Calculated properties

PBEsol ΔSCF on r²SCAN+rVV10 geometries run on bare (111)-oriented platinum surface, surface Pt atom (bonded to H and 9 Pt; level with the adsorbate-free surface's top heavy atom; one of 6 alike) beside reacted GeH4 (split into GeH (on Pt) and 3 × H (on Pt)), surface coverage 0.94 nm⁻² (remark: its lab check passed, but had no case like this; other products may be lower) finished: core-level Pt 4f7/2 binding energy (from the Fermi level, calibrated to one measured line) = 70.88 eV, core-level Pt 4f7/2 binding-energy shift (relative to the substrate's own line) = -0.19 eV